DFT results

Q: What does PET-OMat-S (machine-learned potential) give for Zr$_{2}$TiGa$_{2}$ (P4/mbm, #127) (remark: without LO-TO splitting)?
A: The ω$_{max}$(Γ) is 262 cm-1.

Q: What does SevenNet-0 (machine-learned potential) give for CaRhZn (Pnma, #62) (remark: without LO-TO splitting)?
A: The ω$_{max}$(Γ) is 196 cm-1.

Task: estimate the r²SCAN result for HgPo (P3$_{1}$21, #152) (remark: without LO-TO splitting).
Answer: ω$_{max}$(Γ) 147 cm-1

Q: What does MACE-MPA-0 (machine-learned potential) give for Au$_{4}$InGa$_{2}$ (R$\bar{3}$m, #166) (remark: without LO-TO splitting)?
A: The ω$_{max}$(Γ) is 161 cm-1.

Q: What does GGA-PBEsol give for Ru$_{2}$CoAl$_{3}$ (P4/nmm, #129) (remark: without LO-TO splitting)?
A: The ω$_{max}$(Γ) is 375 cm-1.

Q: What does GGA-PBEsol give for PtCuZn$_{3}$ (C2/c, #15) (remark: without LO-TO splitting)?
A: The ω$_{max}$(Γ) is 227 cm-1.

Q: What does PET-OMat-S (machine-learned potential) give for TiNbNi (Ima2, #46) (remark: without LO-TO splitting)?
A: The ω$_{max}$(Γ) is 323 cm-1.

Q: What does GGA-PBEsol give for Y$_{3}$AlSe$_{2}$ (Immm, #71) (remark: without LO-TO splitting)?
A: The ω$_{max}$(Γ) is 301 cm-1.